Computed values

H adsorbed as a single atom on IrAl(110) with Al/Ir termination and 2.9 PF3 units per nm² preadsorbed, cell cross-section 1.02 nm^2 by rev-vdW-DF2 → shortest adsorbate-to-substrate H–Ir bond distance 1.63 angstrom
SiMe3(NMe2) adsorbed on bare IrO2(110), coverage 0.83 per nm², intact by rev-vdW-DF2 (remark: distant slab atoms move, so it may depend on the cell's size; the thin slab distorts; at best metastable, as a reacted form is lower in r2SCAN+rVV10) → shortest H(adsorbate)-Ir(surface) bond length 1.86 angstrom
atomic H adsorbate on Si-terminated IrSi(011), indexed with b < a < c, with a preadsorbed I density of 8.3 per nm², cell cross-section 1.57 nm^2 by rev-vdW-DF2 → shortest adsorbate-to-substrate H–Ir bond distance 1.60 angstrom